Computed values

Q: What does r2SCAN give for zirconium disilicide (Cmcm, orthorhombic)?
A: The Wulff shape elongation is 1.1, the flatness of the equilibrium crystal habit is 1.116, the Wulff area ratio A$_{hkl}$/A$_{total}$ for the dominant form is 26 %, the mean specific surface energy of the Wulff polyhedron is 1.56 J/m2, the 5 nm particle formation energy is -0.451 eV per atom and the equilibrium morphology sphericity is 0.95.

Q: What does r²SCAN+rVV10 give for AgPS$_3$ (C2/m, monoclinic)?
A: The Wulff shape elongation is 1.41, the flatness of the equilibrium crystal habit is 1.47, the Wulff area ratio A$_{hkl}$/A$_{total}$ for the dominant form is 65 %, the mean specific surface energy of the Wulff polyhedron is 0.24 J/m2, the 5 nm particle formation energy is -0.191 eV per atom and the equilibrium morphology sphericity is 0.81.

Task: estimate the r2SCAN result for ScNi$_{12}$B$_6$ (Cmc2$_1$, orthorhombic).
Answer: Wulff shape elongation 1.01, flatness of the equilibrium crystal habit 1.001, Wulff area ratio A$_{hkl}$/A$_{total}$ for the dominant form 15 %, mean specific surface energy of the Wulff polyhedron 2.28 J/m2, 5 nm particle formation energy -0.181 eV per atom and equilibrium morphology sphericity 0.97

Task: estimate the r2SCAN result for Co4Pd3 (I4/mmm).
Answer: Wulff shape elongation 1, flatness of the equilibrium crystal habit 1.11, Wulff area ratio A$_{hkl}$/A$_{total}$ for the dominant form 39 %, mean specific surface energy of the Wulff polyhedron 1.81 J/m2, 5 nm particle formation energy 0.210 eV per atom and equilibrium morphology sphericity 0.95

Q: What does r²SCAN+rVV10 give for PbSc$_2$O$_2$ (I4/mmm, tetragonal)?
A: The Wulff shape elongation is 1.02, the flatness of the equilibrium crystal habit is 1, the Wulff area ratio A$_{hkl}$/A$_{total}$ for the dominant form is 53 %, the mean specific surface energy of the Wulff polyhedron is 1.02 J/m2, the 5 nm particle formation energy is -2.573 eV per atom and the equilibrium morphology sphericity is 0.91.

Task: estimate the r2SCAN result for Ce$_3$MgIr$_8$ (R3m, rhombohedral).
Answer: Wulff shape elongation 1.03, flatness of the equilibrium crystal habit 1, Wulff area ratio A$_{hkl}$/A$_{total}$ for the dominant form 20.5 %, mean specific surface energy of the Wulff polyhedron 1.90 J/m2, 5 nm particle formation energy -0.440 eV per atom and equilibrium morphology sphericity 0.98

Q: What does r²SCAN+rVV10 give for Cu$_6$ZnGe (P$\bar{6}$m2, hexagonal)?
A: The Wulff shape elongation is 1.07, the flatness of the equilibrium crystal habit is 1, the Wulff area ratio A$_{hkl}$/A$_{total}$ for the dominant form is 40 %, the mean specific surface energy of the Wulff polyhedron is 1.55 J/m2, the 5 nm particle formation energy is 0.111 eV per atom and the equilibrium morphology sphericity is 0.94.

Q: What does r2SCAN give for Co$_{21}$Ga$_2$B$_6$ (Fm$\bar{3}$m, cubic)?
A: The Wulff shape elongation is 1, the flatness of the equilibrium crystal habit is 1, the mean specific surface energy of the Wulff polyhedron is 2.33 J/m2, the 5 nm particle formation energy is 0.064 eV per atom and the equilibrium morphology sphericity is 0.96.

Q: What does r2SCAN give for Fe$_5$Sn (P$\bar{3}$m1, trigonal)?
A: The Wulff shape elongation is 1, the flatness of the equilibrium crystal habit is 1.07, the Wulff area ratio A$_{hkl}$/A$_{total}$ for the dominant form is 26 %, the mean specific surface energy of the Wulff polyhedron is 1.82 J/m2, the 5 nm particle formation energy is 0.233 eV per atom and the equilibrium morphology sphericity is 0.97.

Task: estimate the r2SCAN result for Ra$_3$LaO$_4$ (C2/m, monoclinic).
Answer: Wulff shape elongation 1.4, flatness of the equilibrium crystal habit 1.241, Wulff area ratio A$_{hkl}$/A$_{total}$ for the dominant form 47 % and 5 nm particle formation energy -2.637 eV per atom

Q: What does r2SCAN give for ZrFeP (Pnma, orthorhombic)?
A: The Wulff shape elongation is 1.03, the flatness of the equilibrium crystal habit is 1.01, the Wulff area ratio A$_{hkl}$/A$_{total}$ for the dominant form is 36.7 %, the mean specific surface energy of the Wulff polyhedron is 1.77 J/m2, the 5 nm particle formation energy is -0.808 eV per atom and the equilibrium morphology sphericity is 0.93.

Q: What does r²SCAN+rVV10 give for ordered Mg$_{0.4}$Cd$_{0.6}$S (I$\bar{4}$m2, tetragonal)?
A: The Wulff shape elongation is 1, the flatness of the equilibrium crystal habit is 1.02, the Wulff area ratio A$_{hkl}$/A$_{total}$ for the dominant form is 63 %, the mean specific surface energy of the Wulff polyhedron is 0.67 J/m2, the 5 nm particle formation energy is -1.001 eV per atom and the equilibrium morphology sphericity is 0.91.

Task: estimate the r²SCAN+rVV10 result for chalcopyrite MgSnP$_2$.
Answer: Wulff shape elongation 1.01, flatness of the equilibrium crystal habit 1, Wulff area ratio A$_{hkl}$/A$_{total}$ for the dominant form 37 %, mean specific surface energy of the Wulff polyhedron 0.95 J/m2, 5 nm particle formation energy -0.221 eV per atom and equilibrium morphology sphericity 0.957

Task: estimate the r²SCAN+rVV10 result for Ca$_2$InN (Cmcm, orthorhombic).
Answer: Wulff shape elongation 1.03, flatness of the equilibrium crystal habit 1.007, Wulff area ratio A$_{hkl}$/A$_{total}$ for the dominant form 49 %, mean specific surface energy of the Wulff polyhedron 0.84 J/m2, 5 nm particle formation energy -0.714 eV per atom and equilibrium morphology sphericity 0.89

Q: What does r²SCAN+rVV10 give for Ba$_2$ZnS$_3$ (Pnma, orthorhombic)?
A: The Wulff shape elongation is 1.34, the flatness of the equilibrium crystal habit is 1.02, the Wulff area ratio A$_{hkl}$/A$_{total}$ for the dominant form is 45 %, the mean specific surface energy of the Wulff polyhedron is 0.62 J/m2, the 5 nm particle formation energy is -1.846 eV per atom and the equilibrium morphology sphericity is 0.90.

Task: estimate the r2SCAN result for Ag3Hf2F14 (P-1).
Answer: Wulff shape elongation 1.14, flatness of the equilibrium crystal habit 1.21, Wulff area ratio A$_{hkl}$/A$_{total}$ for the dominant form 23 %, mean specific surface energy of the Wulff polyhedron 0.43 J/m2, 5 nm particle formation energy -2.695 eV per atom and equilibrium morphology sphericity 0.877

Task: estimate the r2SCAN result for Li4TaO5 (I4/m) (remark: with most of the surface rearranged).
Answer: Wulff shape elongation 1.06, flatness of the equilibrium crystal habit 1, Wulff area ratio A$_{hkl}$/A$_{total}$ for the dominant form 51 %, mean specific surface energy of the Wulff polyhedron 0.478 J/m2, 5 nm particle formation energy -2.341 eV per atom and equilibrium morphology sphericity 0.89

Task: estimate the r²SCAN+rVV10 result for Ag$_2$ZnSiTe$_4$ (I$\bar{4}$, tetragonal).
Answer: Wulff shape elongation 1.11, flatness of the equilibrium crystal habit 1, Wulff area ratio A$_{hkl}$/A$_{total}$ for the dominant form 65 %, mean specific surface energy of the Wulff polyhedron 0.43 J/m2, 5 nm particle formation energy -0.091 eV per atom and equilibrium morphology sphericity 0.92

Task: estimate the r2SCAN result for Ir$_4$BeAl$_3$ (P4/mmm, tetragonal).
Answer: Wulff shape elongation 1.02, flatness of the equilibrium crystal habit 1, mean specific surface energy of the Wulff polyhedron 2.468 J/m2, 5 nm particle formation energy -0.707 eV per atom and equilibrium morphology sphericity 0.92

Q: What does r2SCAN give for Zr$_2$AlN MAX phase?
A: The Wulff shape elongation is 1.34, the flatness of the equilibrium crystal habit is 1, the Wulff area ratio A$_{hkl}$/A$_{total}$ for the dominant form is 38 %, the mean specific surface energy of the Wulff polyhedron is 1.809 J/m2, the 5 nm particle formation energy is -0.966 eV per atom and the equilibrium morphology sphericity is 0.94.

Q: What does r²SCAN+rVV10 give for Zn2SnSiAs4 (I-4)?
A: The Wulff shape elongation is 1.04, the flatness of the equilibrium crystal habit is 1, the Wulff area ratio A$_{hkl}$/A$_{total}$ for the dominant form is 38 %, the mean specific surface energy of the Wulff polyhedron is 0.892 J/m2, the 5 nm particle formation energy is -0.090 eV per atom and the equilibrium morphology sphericity is 0.96.

Task: estimate the r2SCAN result for theta-tantalum mononitride.
Answer: Wulff shape elongation 1.07, flatness of the equilibrium crystal habit 1, Wulff area ratio A$_{hkl}$/A$_{total}$ for the dominant form 20 %, mean specific surface energy of the Wulff polyhedron 3.285 J/m2, 5 nm particle formation energy -1.065 eV per atom and equilibrium morphology sphericity 0.98

Task: estimate the r²SCAN+rVV10 result for caesium cadmium bromide (P6$_3$/mmc, hexagonal).
Answer: Wulff shape elongation 1.76, flatness of the equilibrium crystal habit 1, Wulff area ratio A$_{hkl}$/A$_{total}$ for the dominant form 62 %, mean specific surface energy of the Wulff polyhedron 0.21 J/m2, 5 nm particle formation energy -1.438 eV per atom and equilibrium morphology sphericity 0.89

Task: estimate the r2SCAN result for VCr$_3$Ga$_2$C$_2$ (P3m1, trigonal).
Answer: Wulff shape elongation 1.38, flatness of the equilibrium crystal habit 1, Wulff area ratio A$_{hkl}$/A$_{total}$ for the dominant form 40 %, mean specific surface energy of the Wulff polyhedron 2.02 J/m2, 5 nm particle formation energy -0.026 eV per atom and equilibrium morphology sphericity 0.93